Calculated properties

Crystal	Symmetry	Functional	Result
KZn13	Fm-3c	r2SCAN	rigidity modulus 61.7 GPa; tensile modulus 146 GPa; lateral contraction ratio ν 0.18; crystal density 6.59 g/cm^3; bulk modulus 77.1 GPa; universal anisotropy index A^U 0.09
nickel iron selenide NiFe2Se4	Cm	r2SCAN	Fe–Se nearest-neighbor distance 2.46 angstrom; Ni–Se nearest-neighbor distance 2.48 angstrom
SrLa4Bi5	Immm	r2SCAN+rVV10	unscreened Drude plasma frequency ħω_p 2.20 eV; lowest principal unscreened plasma frequency 1.85 eV; lowest-energy plasmon 9.37 eV; solar absorptance αs (opaque) 63 %; daylight transmission at 10 nm thickness 47 %; hyperbolic spectral bandwidth Δ(ħω) 0.00 eV
rubidium niobium sulfide Rb2NbS3	P-1	r2SCAN+rVV10 shifted to the HSE06 gap	refractive index at 589 nm in a direction 7° from the a axis 2.15; index of refraction at 589 nm for light polarized almost perpendicular to the ac-plane 2.28; refractive index at 27° from [001] at a wavelength of 589 nm 2.54
intermetallic YAg2Zn2	C2/m	r2SCAN	Zn quadrupolar coupling constant CQ (absolute value) 7.89 MHz; highest zero-field quadrupole resonance frequency of the Zn nuclei 2.37 MHz
intermetallic Th2Zn17	R-3m	r2SCAN	occupation n_6d per Th atom 4.2; occupied Th 6d band centre relative to EF -2.50 eV; occupation n_5f per Th atom 0.5; occupied Th 5f band centre relative to EF -1.61 eV; occupation n_3d per Zn atom 10; occupied Zn 3d band centre relative to EF -7.88 eV
intermetallic Ba2Mg3ZnSn4	P-4m2	r2SCAN	worst-axis ρ0λ 402 ×10⁻¹⁶ Ω m²
Sc6SiTe3S2	C2/m	HSE06	calculated band gap in the presence of spin-orbit coupling 0.00 eV